DFT results

compound	symmetry	system	method	DOS within ~0.4 eV of EF [states/eV per atom]
Sc₅Co₂Ag	Fmmm, orthorhombic	-	PBEsol	1.012
Hf2CoCu3Al2	P3m1	neutral Co vacancy, 32-atom cell	HSE06	0.369